## Co2Ge2Zr (#139)
PBEsol results
ΔE_f: -0.57 eV per atom